- graphene-supported Mo_5 cluster, lowest form found, unreacted with the surface: DFT-PBEsol (remark: the same calculation in r2SCAN+rVV10 missed its lab check; the program warned about an electronic state) binding energy per atom against isolated adatoms (positive if bound) 3.17 eV
- reaction MoOCl4(g) + 3 SiH4(g) → MoSi2(s) + SiCl4(g) + 5 H2(g) + H2O(g): ωB97M-V with measured sublimation enthalpies and rev-vdW-DF2's formation energy of the solid (remark: this method missed its lab check) reaction enthalpy at 298 K -6.20 eV
- gaseous Mo(SiCl2I)I3: PW6B95-D3(BJ)//ωB97X-D3(BJ) (remark: the singlet is spin-contaminated, so the true gap may be twice this) energy of the singlet relative to the triplet 28.0 kJ/mol
- amorphous In-Ga-O with In:Ga = 2:1, In atom (bonded to 5 O at 2.00 to 2.18 Å) (the higher in coupling of 2 such), defect-free, quenched sample 8: HSE06 on r²SCAN geometries (remark: such values missed their lab check, which had only other elements; a learned potential made the glass) quadrupole coupling C_Q of ¹¹⁵In 154 MHz
- an extra Fe atom in amorphous Al2O3, Fermi level at mid-gap: PBEsol on r²SCAN geometries (remark: not checked against measurements; a learned potential made the glass) most stable charge state 2 e
- the reaction (CH3)3CNH2* → CH3C(CH2)(CH3)NH2* + H* on Mo(110) precovered with 2.9 (CH3)3CN per nm², 1.75 nm² cell: rev-vdW-DF2 C-H distance in the transition state (breaking bond) 1.54 Å, magnitude of the transition state's imaginary frequency (rigid slab) 1082 cm-1, net Bader charge on the adsorbate in the transition state -0.38 e, zero-point correction to the forward barrier -0.18 eV
- W(CH3)6(g) + 6 HCOOH(g) → W(s) + 12 CO(g) + 15 H2(g): ωB97M-V with measured sublimation enthalpies (remark: this method missed its lab check) reaction enthalpy at 298 K 7.73 eV
- amorphous In-Ga-O with In:Ga = 1:5, O atom (neighbours Ga at 1.91 Å (which has 4 O), Ga at 2.00 Å (5 O), In at 2.18 Å (5 O), In at 2.33 Å (6 O)), defect-free, quenched sample 5, 1 eV broadening, energy scale calibrated to ZnO's measured peak: r²SCAN with a full core hole (remark: not checked against measurements; a learned potential made the glass) peak cross-section of the O K-edge absorption (1st of 4 peaks) 1.19 Mb, peak cross-section of the O K-edge absorption (2nd of 4 peaks) 0.93 Mb, peak cross-section of the O K-edge absorption (3rd of 4 peaks) 1.08 Mb, peak cross-section of the O K-edge absorption (4th of 4 peaks) 0.37 Mb
- bixbyite In2O3 in Ia-3, C on O's site, net spin 1 μB at charge +3 and 0 μB at charge +2: DD-r²SCAN + one-dimensional multiphonon theory with HSE06 coupling (remark: it has rearranged away from the named sites; a lower state was found; one charge is never the lowest (negative U); from an extrapolated curve; near or past the s-wave limit, so it only shows fast capture; such values missed their lab check badly, and real capture can be far faster) direct multiphonon capture cross-section at 300 K (electron capture at charge +3) 1e-12 cm²
- V at an Ru site in a-Ru37Ta37N26, mean over sites: PBEsol on r²SCAN geometries (remark: not checked against measurements; a learned potential made the glass; only 1 site gave a value; sites were chosen for an easy hop of the host's atom) binding energy to a neighbouring Ru vacancy (positive if they attract) 0.42 eV, activation energy of the vacancy hop relative to Ru's own (barrier difference less binding) -1.14 eV
- stibnite antimony trisulfide, germanium incorporated on the sulfur sublattice, on the 4c site with 3 Sb neighbours at a mean 2.75 Å, with the pure elements as reservoirs: r²SCAN+rVV10 with HSE06 band edges (remark: not checked against measurements) formation energy with Fermi level in mid gap 1.65 eV, most stable charge with Fermi level in mid gap 2 e
- the reaction Al(EtCp)I2* → AlI2* + (EtCp)* on Al-terminated Ni2Al3(10-11): r²SCAN+rVV10//rev-vdW-DF2 (remark: this method puts whole depositions too far uphill; an adsorbate's ring lies on the surface, and has nearly left its metal) reaction energy (each species adsorbed separately) -0.15 eV
- amorphous Ga-Zn-O with Ga:Zn = 1:5, O atom (bonded to 4 Zn; to 5 Zn without the defect; 3.00 Å from the defect) at an O vacancy holding two H (charge +2; as one H on metal and a hydroxyl; the missing O was bonded to 1 Ga and 3 Zn; nearest metals Ga at 1.7 Å, Zn at 2.1 Å, Zn at 2.1 Å, Zn at 2.3 Å and Zn at 3.4 Å): HSE06 on r²SCAN geometries (remark: such values missed their lab check; a learned potential made the glass; the sign means little, as η is near 1) quadrupole coupling C_Q of ¹⁷O -1.93 MHz
- gaseous ZnEt(NEt2), name: (diethylamido)(ethyl)zinc: binary-encounter-Bethe (BEB) theory on G0W0 levels//ωB97X-D3(BJ) (remark: not checked against measurements) electron energy at the peak of the ionization cross section 78 eV
- monoclinic hafnium oxide, defect pair of scandium incorporated on the hafnium sublattice and carbon incorporated on the oxygen sublattice, charge +2, spin 1/2, on the O site with 3 Hf at a mean 2.08 Å, about C1 symmetry, nucleus: O with 4 Hf at 2.11 to 2.29 Å, 2.54 Å from the atom with the most spin: DFT-HSE06 net p spin on the atom (in its PAW sphere) 0.011 electrons
- hexagonal germanium dioxide, defect pair of interstitial hydrogen and a vacancy on the oxygen sublattice, charge -1, C2 symmetry: HSE06 at r²SCAN's lattice (remark: the structure may be metastable in r2SCAN) bond length H-O (at the defect) 0.964 Å, distance H···O (to the nearest acceptor that the defect's H faces) 2.058 Å
- 2×1 reconstructed Si0.5Ge0.5(100) surface, each dimer atom bearing one H, with O added at a density of 19.6 per square nanometre, recoil ejection of OH from the surface, kick along the outward normal to the group OH as a whole, which has 1 O-Si bond to the surface and whose O lies 1.43 Å below the highest atom, 1.22 nm² cell at 0 K: DFT-r2SCAN (remark: Bader's method divides the host's own bonds unreliably) mean Bader charge of the Si bonded to it (before the kick) 3.22 e
- short-circuited thin-film capacitor of (001)-oriented P4mm BaTiO3 contacted by the IrO2 planes of two SrIrO3(001) electrodes, 17 cation planes thick, ending in BaO, cubic perovskite SrIrO3 strained to fit the film, abrupt single-domain model: self-consistent HSE06 on r²SCAN+rVV10 geometries (remark: not checked against measurements; a band edge is near the Fermi level in r2SCAN+rVV10, so carriers may spill into the film; a hybrid is unreliable in the metal) out-of-plane electric field in the film (negative if it opposes the polarization) -2.3 MV/cm
- molybdenum monocarbide in P-6m2, hexagonal, vacancy-mediated iron diffusion, on C's site, paired with a vacancy of C: optB86b-vdW on r²SCAN geometries (remark: not checked against measurements) solute-vacancy binding energy (positive if they attract) 0.35 eV
- IrF* + * → Ir* + F* on Ir(100), with * a surface site: RPBE//rev-vdW-DF2 activation barrier from the adsorbed reactant 1.56 eV
- diamond cubic Si in Fd-3m, Pt on Si's site next to Sn on Si's site, in its lowest form at each charge: DFT-HSE06 (remark: the spin is unsure) lowest principal value of the elastic dipole (positive if it expands the crystal) (charge 0) -1.1 eV, middle principal value of the elastic dipole (positive if it expands the crystal) (charge 0) 0.9 eV, highest principal value of the elastic dipole (positive if it expands the crystal) (charge 0) 16.7 eV
- monoclinic ZrO2 in P21/c, Al on Zr's site next to Y on Zr's site, charge -1, spin 1/2, about C1 symmetry: r²SCAN on HSE06 geometries (remark: this charge is never the stable one) net spin on all the Al atoms -0.01 electrons, net spin on all the O atoms 1.02 electrons, net spin on all the Y atoms 0.01 electrons, net spin on all the Zr atoms -0.02 electrons
- amorphous In-Zn-O with In:Zn = 1:2, O atom (bonded to 2 In and 2 Zn; 3.63 Å from the defect) at an O vacancy (charge +2; the missing O was bonded to 4 Zn; nearest metals Zn at 2.0 Å, Zn at 2.4 Å, Zn at 2.8 Å, Zn at 2.8 Å and Zn at 3.1 Å): LAK on r²SCAN geometries (remark: such values missed their lab check; a learned potential made the glass; includes a lasting rearrangement of the glass) quadrupole coupling C_Q of ¹⁷O 1.16 MHz
- bare GaN(10-10), ordered monolayer of the carboxylic acid C13H10O2 (R-COOH → RCOO* + H*, R = biphenyl-4-yl, H* on a surface anion), 3.04 molecules per nm², 1 per cell: rev-vdW-DF2 (remark: this kind of calculation missed its lab check; such tilts were far too large) tilt of the tails from the surface normal 48 degrees
- Zn2SnO4 (P4122) with Ge on 12.5% of the Zn sites (3.1×10²¹ cm⁻³), periodic array of neutral dopants, site beside 4 O, at the undoped r2SCAN lattice, second-lowest competing form, moved to the site beside 6 O, site symmetry 2: DFT-r2SCAN (remark: not checked against measurements) energy relative to the preferred form with site symmetry 2 0.78 eV, mean nearest-neighbor distance of Ge 1.962 Å, shortest nearest-neighbor distance of Ge 1.917 Å, longest nearest-neighbor distance of Ge 2.027 Å, displacement of Ge from the lattice site 0.04 Å
- (101) surface of α-cristobalite SiO2 with 4.9 Q³ silanols/nm², band of the Si-O stretch of OH bonded to Mg and Si (3 modes per cell) at the reacting site after the step Mg-O-H* + HfCl4 → Mg-O-HfCl3* + HCl (earlier: MgCp2 binds at O-H and loses Cp as CpH, then H2O replaces the grafted group's Cp with OH, releasing CpH), 1.6 nm² cell: DFT-PBEsol (remark: not checked against measurements; the product may have lower forms) infrared intensity (per cell, field normal to the surface) 190 km/mol
- C2H5(ads) on RuAl(110), mixed Al–Ru termination, 1.01 nm² cell: rev-vdW-DF2 (remark: a forced packing, past saturation) work function (9.9 per nm²) 3.25 eV, mean Bader charge per adsorbate (9.9 per nm²) -0.38 e
- Al-doped α-Ga2O3 (R-3c) with 6.25% of the Ga sites substituted (2.6×10²¹ cm⁻³), periodic array of neutral dopants, at the undoped r2SCAN lattice, no spin-orbit coupling: HSE06 on r²SCAN geometries (remark: not checked against measurements) dopant scattering potential for electrons (rms matrix element times cell volume, between states 0.86 Å⁻¹ apart and 1.91 eV from the band edge) 26 eV Å³
- elementary step HCOOH* ⟶ HCOO* + H* on a Rh(211) surface precovered with hexafluoroacetylacetonate at 1.7 nm⁻², 1.78 nm² cell, hfac: hexafluoroacetylacetonate: optB88-vdW//rev-vdW-DF2 (remark: the same calculation in rev-vdW-DF2 missed its lab check on clean surfaces' barriers; the layer has a lower arrangement that the search missed; the search may have missed a lower arrangement of the layer; the clean surface's cell may differ in width) energy of the transition state less that on the clean surface, both relative to the gas 0.02 eV
- reaction Cu(acac)2* → Cu(acac)* + acac* on Al/Cu-terminated η2-CuAl(001) (axes b < c < a), acac: acetylacetonate: rev-vdW-DF2 (remark: this method puts whole depositions too far uphill) reaction energy (each species adsorbed separately) -1.12 eV
- reaction [Fe(C2H3N3)(H2O)5]²⁺ + C2H3N3 ⇌ [Fe(C2H3N3)2(H2O)4]²⁺ + H2O in aqueous solution, ligand, in any protonation state: 1,2,4-triazole: ωB97M-V/SMD//B3LYP-D4 with no outer waters (remark: this method missed its lab check; the method's mean absolute error on like measurements is 9.3 log units) log10 of the binding constant at 25 °C -2.5, standard Gibbs energy of reaction at 25 °C 14.3 kJ/mol
- fluorinated β-Ga2O3(010), with 11.6 F per nm², ligand transfer F* + Ga(NMe2)3 → NMe2* + GaF(NMe2)2, which hands NMe2 to a top Ga atom (originally bonded to 3 F and 2 O), 1.37 nm² cell: HSE06-D3(BJ)//r²SCAN+rVV10 (remark: r2SCAN+rVV10 missed its lab check on barriers; a higher saddle may lie on the way; the surface is metastable, as it has a lower form) activation barrier (from the adsorbed state) 1.53 eV, transition-state energy (relative to the separated reactants) -2.17 eV, reverse barrier (from the adsorbed products) 1.41 eV, overall barrier (largest rise from any state to a later one, desorption included) 2.45 eV